Computed values

| Crystal | Space group | Case | Method | Result |
|---|---|---|---|---|
| Ba$_4$GaTaO$_8$ | C2/m, No. 12 | +1.2% uniaxial strain parallel to [100] | MACE-MPA-0 (machine-learned potential) | strain-induced change in total energy 0.893 meV per atom; stress along the uniaxial loading direction (positive for tension) 1.450 GPa |
| HfTiGe2 | Pmma | -2.4% uniaxial strain along [001] | DFT-PBEsol | volume per atom 16.7 Å^3/atom |
| CdMnTe2 | P-3m1 | - | HSEsol | largest local spin magnetic moment μ$_{spin}$ 4.444 μ_B |
| wurtzite cadmium telluride | P6$_3$mc, No. 186 | biaxial ε$_∥$ = -1%, (0001) plane | Stillinger-Weber (force field) | strain-induced change in total energy 1.254 meV per atom; average in-plane stress (tensile positive) -0.591 GPa |
| Rb2O6IBr | R3m | - | DFT (LDA) | volume per atom 16.6 Å^3/atom |
| MnNi$_2$V$_3$O$_9$ | Cmc2$_1$, No. 36 | - | PBE+U | largest local spin magnetic moment μ$_{spin}$ 3.880 μ_B |
| EuOs4B4 | P42/n | - | PBE+U | magnetization M 0.72 Bohr magnetons per atom |
| CuAu-ordered Ga$_{0.5}$Al$_{0.5}$As | - | - | GW (G₀W₀@PBE) | theoretical energy band gap 1.88 eV |
| Rh$_2$Co$_4$CuAl$_7$ | Amm2, No. 38 | under +5.4% shear between [100] and [010] | DFT-PBEsol | DOS near E$_F$ (about ±0.4 eV) 0.443 states/eV per atom; strain-induced change in total energy 14.81 meV per atom |
| NbCoAl | Amm2, No. 38 | - | DFT-PBE | formation energy per atom -0.38 eV/atom |
| CsRbPtCl$_6$ | F$\bar{4}$3m, No. 216 | at 4.5 GPa | DFT-PBE | volume per atom 24.9 Å^3/atom |
| VSnS3Se | P21/m | +0.75% uniaxial strain along [001] | PBE+D3(BJ) | DOS near E$_F$ (about ±0.4 eV) 0.569 states/eV per atom; spin polarization P close to the Fermi level 47.23 %; largest local spin magnetic moment μ$_{spin}$ 0.829 μ_B; strain-induced change in total energy 0.108 meV per atom; stress along the uniaxial loading direction (positive for tension) 0.189 GPa |